Formula & System & Method & Remark & ¹¹⁵In NQCC (C_Q) [MHz] \\
\hline
amorphous InGaZnO4 (cooled at 270 K/ps) & In atom (bonded to 6 O at 2.03 to 2.39 Å), defect-free, quenched sample 1 & LAK on r²SCAN geometries & such values missed their lab check, which had only other elements; a learned potential made the glass & -270 \\